First-principles data

ωB97X-D3(BJ) predicts that the pre-reaction complex of the gas-phase ligand exchange RuF5 + Al(CH3)3 → Ru(CH3)F4 + Al(CH3)2F (spin-3/2 state) has a Ru-F distance (bond that the reaction breaks) of 2.10 Å, a Ru-F Mayer bond order (bond that the reaction breaks) of 0.28, a Al-C distance (bond that the reaction breaks) of 2.38 Å, a Al-C Mayer bond order (bond that the reaction breaks) of 0.46, a Ru-C distance (bond that the reaction forms) of 4.32 Å and a Ru-C Mayer bond order (bond that the reaction forms) of 0.00.

ωB97X-D3(BJ) gives the gas-phase RuOF4 + SiH3 abstraction product complex before separation into RuOF3 and SiH3F (multiplicity = 2) a Ru-F distance (bond that the reaction breaks) of 2.25 Å, a Ru-F Mayer bond order (bond that the reaction breaks) of 0.20, a Si-F distance (bond that the reaction forms) of 1.66 Å and a Si-F Mayer bond order (bond that the reaction forms) of 0.83.

ωB97X-D3(BJ) predicts that the gas-phase ligand exchange RuF5 + AlH(CH3)2 → RuHF4 + Al(CH3)2F has a Ru-F distance (reacting bond in the first reactant) of 1.83 Å, a Ru-F Mayer bond order (reacting bond in the first reactant) of 0.89, a Hirshfeld charge on the Ru in the first reactant of 1.02 e, a Al-H distance (reacting bond in the second reactant) of 1.59 Å, a Al-H Mayer bond order (reacting bond in the second reactant) of 0.94 and a Hirshfeld charge on the Al in the second reactant of 0.55 e.

ωB97X-D3(BJ) gives the abstraction reaction RuF5 + SiCl3 → RuF4 + SiCl3F in the gas phase a Ru-F distance (reacting bond in the first reactant) of 1.83 Å, a Ru-F Mayer bond order (reacting bond in the first reactant) of 0.89 and a Hirshfeld charge on the Ru in the first reactant of 1.02 e.

ωB97X-D3(BJ) predicts that the gas-phase RuOF4 + SiCl3 abstraction product complex before separation into RuOF3 and SiCl3F (multiplicity = 2) has a Ru-F distance (bond that the reaction breaks) of 2.33 Å, a Ru-F Mayer bond order (bond that the reaction breaks) of 0.15, a Si-F distance (bond that the reaction forms) of 1.62 Å and a Si-F Mayer bond order (bond that the reaction forms) of 0.95.

ωB97X-D3(BJ) gives the product complex of the gas-phase ligand exchange RuOF4 + AlH3 → RuH(O)F3 + AlH2F (singlet) a Ru-F distance (bond that the reaction breaks) of 2.17 Å, a Ru-F Mayer bond order (bond that the reaction breaks) of 0.34, a Al-H distance (bond that the reaction breaks) of 3.09 Å, a Al-H Mayer bond order (bond that the reaction breaks) of 0.00, a Ru-H distance (bond that the reaction forms) of 1.56 Å and a Ru-H Mayer bond order (bond that the reaction forms) of 0.88.

ωB97X-D3(BJ) predicts that gaseous RuF(NH2)⁺ (quartet, cation of: amidofluororuthenium) has a Ru-F distance of 1.792 Å, a Ru-N distance of 1.824 Å and a F-Ru-N angle of 121 degrees.

ωB97X-D3(BJ) gives RuOF4 + AlCl3 → RuOClF3 + AlCl2F (gas-phase ligand exchange) a Ru-F distance (reacting bond in the first reactant) of 1.83 Å, a Ru-F Mayer bond order (reacting bond in the first reactant) of 0.83, a Hirshfeld charge on the Ru in the first reactant of 1.00 e, a Al-Cl distance (reacting bond in the second reactant) of 2.07 Å, a Al-Cl Mayer bond order (reacting bond in the second reactant) of 1.27 and a Hirshfeld charge on the Al in the second reactant of 0.54 e.

ωB97X-D3(BJ) gives the gas-phase protonolysis TS for RuOF4 + N2H4 → RuO(NH2NH)F3 + HF (singlet-state reaction) a Ru-F distance (breaking bond) of 2.19 Å, a Ru-F Mayer bond order (breaking bond) of 0.42, a H-N distance (breaking bond) of 1.25 Å, a H-N Mayer bond order (breaking bond) of 0.48, a Ru-N distance (forming bond) of 2.03 Å and a Ru-N Mayer bond order (forming bond) of 0.91.

ωB97X-D3(BJ) predicts that the reactant complex of the gas-phase protolysis RuOF4 + N2H4 → RuO(NH2NH)F3 + HF (singlet) (remark: spin-contaminated) has a Ru-F distance (bond that the reaction breaks) of 1.87 Å, a Ru-F Mayer bond order (bond that the reaction breaks) of 0.77, a H-N distance (bond that the reaction breaks) of 1.02 Å, a H-N Mayer bond order (bond that the reaction breaks) of 0.98, a Ru-N distance (bond that the reaction forms) of 2.25 Å and a Ru-N Mayer bond order (bond that the reaction forms) of 0.55.

ωB97X-D3(BJ) gives the reactant-side complex along the gas-phase abstraction path from RuOF4 + SiCl3 to RuOF3 + SiCl3F (multiplicity = 2) a Ru-F distance (bond that the reaction breaks) of 1.84 Å, a Ru-F Mayer bond order (bond that the reaction breaks) of 0.78, a Si-F distance (bond that the reaction forms) of 2.94 Å and a Si-F Mayer bond order (bond that the reaction forms) of 0.03.

ωB97X-D3(BJ) gives gaseous RuFCl⁺ (quartet, cation of: chlorofluororuthenium) a Ru-F distance of 1.773 Å, a Ru-Cl distance of 2.108 Å and a Cl-Ru-F angle of 116 degrees.